compound & space group & system & measured & functional & remark & net magnetization [μ_B/atom] \\
\hline
B20 MnSi(001) slab & - & 4.5 Å thick film & - & DFT (LDA) & - & 1.00 \\
Ir$_2$Co(100) slab & Immm, #71 & 4.0 Å thick film & - & DFT (PBEsol) & doubtful & 0.67 \\
MnNiCo2Pd12 & I4/mmm & - & - & LDA (VWN) & - & 0.73 \\
L11 NiCu(10$\bar{1}$0) slab & - & 5.7 Å thick film & - & DFT (PBEsol) & doubtful & 0.13 \\
Mn$_3$Sn(0001) slab & P6$_3$/mmc, #194 & 6.4 Å thick film & - & DFT (r2SCAN) & - & 2.48 \\
EuS(110) slab & Fm$\bar{3}$m, #225 & 12.1 Å thick film & - & HSE03 & - & 3.50 \\
CrOCl & Pmmn, #59 & ultrathin sheet, 2-layer stack & - & rev-vdW-DF2 & - & 1.00 \\
VSn$_4$S$_{10}$ & C2/m, #12 & ultrathin sheet, 2-layer stack & - & DFT (LDA) & - & 0.07 \\
Ni & Im-3m & - & Ni (bcc, Im-3m): saturation moment per atom = 0.52 μB (film, grown on GaAs(100), thickness up to 3.5 nm) & WC & - & 0.48 \\
BaMn$_2$P$_2$ & - & (101)-oriented film, thickness of about 11 Å, with substitution of the outermost P by As & - & DFT (PBE) & - & 0.78 \\
LiCoF$_4$ & P2$_1$/c, #14 & - & - & PBE+U & not the ground state & 0.67 \\
CoFe & - & (010)-oriented film, ~12 Å thick ({110} of the parent cubic lattice), outermost Fe replaced by Mn & - & DFT (PBEsol) & - & 2.24 \\
MnCoS2 & R-3m & (11-20) surface, 5.3 Å film & - & DFT (PBEsol) & - & 1.17 \\
ReAg$_2$Cl$_6$ & R$\bar{3}$, #148 & ultrathin sheet, 2-layer stack & - & HSE06@PBE & - & 0.33 \\
MnFe2Ni3 & Pmmm & (110) surface, 8.1 Å film & - & DFT (PBEsol) & - & 1.76 \\
MnCrFe$_8$B$_4$Si$_2$ & I4/m, #87 & - & - & DFT (LDA) & - & 0.67 \\